First-principles data

Calculations on the 197Au Mössbauer spectrum of Ca2AuZn (space group Amm2, No. 38) with r2SCAN yield an Au Mössbauer ΔEQ of 1.94 mm/s, a principal component of the electric field gradient at the gold site of 17.1 ×10²¹ V/m² and a η of the EFG at Au of 0.66.

With HSE06+SOC, we obtain for holes in Bi4Te3S3 (space group R3m, No. 160) a Seebeck coefficient (1e+18 cm⁻³ doping, 600 K) of 6 μV K⁻¹ and a Seebeck coefficient (1e+19 cm⁻³ doping, 600 K) of 55 μV K⁻¹.

With r²SCAN+rVV10 with HSE06 band edges, we obtain for Pnma FeB(001) on I-4 InPS4(100) (remark: this method failed a lab check: a barrier's change between two metals on one substrate) a barrier height ΦBn of 1.75 eV and a barrier height ΦBp of 1.71 eV.

Calculations on Li3PbMnO6 (space group P1, No. 1) with r2SCAN yield a m*h (17° off [1−1−1]) of 3.4 m_0, a m*h (14° off [1−11]) of 6.2 m_0 and a m*h (15° off [11−1]) of 13 m_0.

Calculations on FePd6Cu5 (space group Cmmm) with r²SCAN+SOC yield a Fe orbital magnetic moment (spin quantization axis along c) of 0.057 Bohr magnetons and an orbital moment of Fe for a-axis magnetisation of 0.057 Bohr magnetons.

Calculations on a random alloy of Ni0.938Cr0.062O (space group Fm-3m) with HSE06 yield a calculated band-gap energy of 1.49 eV.

With r2SCAN, we obtain for LiAgRhF6 (space group P-31c, No. 163) a spin-wave stiffness coefficient of 473 meV Å² and an Aex of 1.7 pJ/m.

Calculations on an As-on-Ho antisite defect in zircon-type HoAsO4 (in the growth that favours it most) with r²SCAN with HSE06 band edges (remark: further charges may be stable) yield a formation energy in the +2 charge state with the Fermi level at the valence band maximum of -0.31 eV and a formation energy in the +1 charge state with the Fermi level at the valence band maximum of 0.41 eV.

With r2SCAN, we obtain for Ag6HgF8 (space group R-3, No. 148) a principal component of the electric field gradient at the mercury site of 7.46 ×10²¹ V/m², a η of the EFG at Hg of 0.00, a Hg quadrupolar coupling magnitude of 69.8 MHz and a maximum mercury nuclear quadrupole resonance (NQR) frequency of 34.9 MHz.

With r²SCAN with HSE06 band edges, we obtain for H at an interstitial site in Ba2BiTaO6 (space group C2/m, No. 12) (in the growth that favours it most) (remark: The perfect crystal gains by a distortion that a defect or a carrier set off in another calculation, so it is probably unstable at 0 K, and these numbers are for the undistorted form) a formation energy in the +1 charge state with the Fermi level at the valence band maximum of -0.46 eV.

Calculations on Nb at the W position in double perovskite Ca3WO6 (in the growth that favours it most) with r²SCAN with HSE06 band edges (remark: further charges may be stable) yield a defect formation energy E^f for a mid-gap Fermi level of 0.24 eV.

Calculations on AgCuInGaTe4 (space group I-4, No. 82) with GW (G0W0 from r²SCAN) yield a calculated direct band gap of 1.14 eV, a calculated band gap with SOC of 0.97 eV and a calculated min. direct gap (incl. SOC) of 0.97 eV.

With r²SCAN+rVV10, we obtain for SnBi2Po4 (space group R-3m, No. 166) an energy above hull (E_hull) of 0.0 meV atom⁻¹.

With r2SCAN, we obtain for SrCaCr2O8 (space group I-4m2) (at 300 K) an a-axis lattice thermal conductivity of a single 100 nm grain of 2.2 W/m·K, a b-axis κph within one 100 nm crystallite of 2.2 W/m·K and a κL ∥ c (within one 100 nm grain) of 3.2 W/m·K.

Calculations on W at the Ta position in Sr2TaN3 (space group Cmc21, No. 36) with r²SCAN with HSE06 band edges (remark: further charges may be stable) yield a (+/0) CTL below the CBM of 0.55 eV.

Calculations on the GdSi/InAlP2 (110) metal-semiconductor junction with r²SCAN with HSE06 band edges (remark: this method failed a lab check: a barrier's change between two contacts on one III–V crystal; this method failed a lab check: a barrier's change between two nitrides or other such compounds on Si or Ge; 4f levels left out) yield a barrier height ΦBn of 1.02 eV and a barrier height ΦBp of 1.21 eV.

With r2SCAN, we obtain for CePt2Ge2 (space group P4/nmm, No. 129) a DFT+SOC formation energy of -0.977 eV per atom and a density of states at the Fermi energy including spin-orbit interaction of 0.58 per eV per atom.

With r²SCAN shifted to the HSE06 gap, we obtain for Rb3Rh2IrSe6 (space group C2/m, No. 12) a direct absorption coefficient at 589 nm of 4.9 per μm.

Calculations on the 197Au Mössbauer spectrum of Ba4AgAuO6 (space group Cmcm) with r2SCAN yield an Au Mössbauer ΔEQ of 2.92 mm/s, a principal component of the electric field gradient at the gold site of 26.6 ×10²¹ V/m² and a η of the EFG at Au of 0.45.

With r2SCAN, we obtain for FeRh4Ir4 (space group I4/mmm, No. 139) an Ir quadrupolar coupling magnitude of 88.8 MHz and a maximum iridium nuclear quadrupole resonance (NQR) frequency of 45.0 MHz.

With r²SCAN with HSE06 band edges, we obtain for a Hf-on-Sr antisite defect in tetragonal SrHfO3 (space group I4/mcm, No. 140) (in the growth that favours it most) (remark: The perfect crystal gains by a distortion that a defect or a carrier set off in another calculation, so it is probably unstable at 0 K, and these numbers are for the undistorted form) a formation energy in the +1 charge state with the Fermi level at the valence band maximum of -1.84 eV.

Calculations on BiCrSnO6 (space group P42nm) with r²SCAN+SOC yield a Cr orbital magnetic moment (spin quantization axis along c) of -0.028 Bohr magnetons.

Calculations on the 197Au Mössbauer spectrum of Ag2AuZn8 (space group C2/m) with r2SCAN yield an Au Mössbauer ΔEQ of 2.84 mm/s, a principal component of the electric field gradient at the gold site of 25.8 ×10²¹ V/m² and a η of the EFG at Au of 0.49.

Calculations on V2Co3Pt4 (space group C2/m, No. 12) with r²SCAN+SOC yield an anisotropy constant K of 0.70 MJ/m³, a magnetocrystalline anisotropy (MCA) of 0.11 meV per magnetic atom, an anisotropy field Ba of 4.1 T, a dimensionless magnetic hardness (κ) of 2.21 and a theoretical (BH)_max of 36 kJ/m³.

With r²SCAN+rVV10, we obtain for K5PdAuO2 (space group P4/mmm, No. 123) a principal component of the electric field gradient at the gold site of -0.40 ×10²¹ V/m², a η of the EFG at Au of 0.00, an Au quadrupolar coupling magnitude of 5.30 MHz and a maximum gold nuclear quadrupole resonance (NQR) frequency of 2.65 MHz.

With r²SCAN with HSE06 band edges, we obtain for W at the Sb position in NaBa4Sb3O12 (space group Im-3m, No. 229) (in the growth that favours it most) (remark: further charges may be stable) a formation energy in the +1 charge state with the Fermi level at the valence band maximum of -2.54 eV and a formation energy in the 0 charge state with the Fermi level at the valence band maximum of 0.54 eV.

With r²SCAN+SOC, we obtain for Zr4Co3Rh (space group Pm, No. 6) an anisotropy constant K of 0.020 MJ/m³ and a magnetocrystalline anisotropy (MCA) of 0.0056 meV per magnetic atom.

Calculations on Ni(VO)2(PO4)2·4H2O (space group I4/m, No. 87) (at 300 K) with r²SCAN+U yield a lattice thermal conductivity κL of 5.8 W/m·K, a lattice thermal conductivity without isotope scattering of 5.8 W/m·K, a lattice thermal diffusivity of 2.4 mm²/s and a heat-capacity-weighted anharmonic phonon linewidth as a percentage of frequency of 2.0.

Calculations on monolayer Bi2Te3 on RuO2(110) with r²SCAN+rVV10 with HSE06 band edges (remark: this method failed a lab check: a barrier's change between two contacts, against spectra) yield a barrier height ΦBn of -0.47 eV and a barrier height ΦBp of 0.907 eV.

With r²SCAN+rVV10 with HSE06 band edges, we obtain for the MgCN2 (01-12) [R-3m]/Bi12GeO20 (100) [I23] heterojunction a hole barrier from the film into the substrate of 0.77 eV and an electron barrier from the substrate into the film of 2.58 eV.

With r²SCAN+SOC, we obtain for Ni5GeSe2 (space group I4/mmm) a Se orbital magnetic moment (spin quantization axis along c) of 0.003 Bohr magnetons and an orbital moment of Se for a-axis magnetisation of 0.002 Bohr magnetons.

Calculations on KTl2NdBr6 (space group R3, No. 146) with HSE06 (remark: 4f levels left out) yield a calculated band gap with SOC of 4.41 eV and a calculated min. direct gap (incl. SOC) of 4.53 eV.